DFT results

GePtTi (P4/nmm) (+2.25% (001) biaxial strain) was studied in rMS-RPBEl, where its cell volume per atom equals 18.8 A^3/atom. CdMgO$_{4}$Zn$_{2}$ (R3m) (-1% uniaxial deformation along [0001]) was studied in DFT (PBEsol), where its theoretical E$_{g}$ equals 0.43 eV. Ca$_{2}$GeMnSi$_{2}$ (Fddd) was studied in DFT (PBE), where its E$_{form}$ equals -0.33 eV per atom. Within PBEsol+DMFT, CdSe$_{4}$V$_{2}$ (C2/m) (at the lattice parameters of MgV$_{2}$Se$_{4}$) is found to have a maximum PM-phase persistent d-shell moment of 0.866 Bohr magnetons, a largest instantaneous d-electron local moment of 2.011 Bohr magnetons and a quasiparticle mass renormalization of 1.967. Within r2SCAN+D3(BJ), BrNTi (R-3m) (+0.75% (0001) biaxial strain) is found to have a lattice parameter a of 3.457 Å, a c of 28.22 Å, a volumetric mass density of 4.836 g/cm3, a mean NN distance of 2.245 Å, a distance from bromine to the closest atom in its first coordination shell of 2.753 Å and a maximum distance from Br to its first-shell neighbors of 3.022 Å. Within HSE12s, WCu7 (Fm-3m) is found to have a density of states N(E) averaged over approximately E$_{F}$ ± 0.2 eV of 0.775 states/eV per atom. SnAu (R-3m) was studied in DFT-LDA (remark: doubtful: it includes the strain energy of another functional's geometry), where its E − E(P63/mmc) equals 63.01 meV/atom. Within HSE06 hybrid DFT, Hf$_{6}$Sb$_{2}$V (P-62m) is found to have a theoretical E$_{g}$ of 0.00 eV.